With r2SCAN+U, we obtain for Mn2VO5 [Pnma] (window: 50 100) a position of the strongest infrared absorption line in the range 50 to 100 cm⁻¹ of 88 cm^-1, an integrated molar absorption coefficient of the strongest IR line from 50 to 100 cm⁻¹ of 50 km/mol per formula unit, an integrated infrared intensity per unit volume over the 50–100 cm⁻¹ region of 0.95 km/mol per Å³, a strongest IR line intensity at 50–100 cm⁻¹ normalized to the sum over the entire spectrum of 1 % and a maximum zone-center phonon frequency without the nonanalytic correction of 926 cm^-1.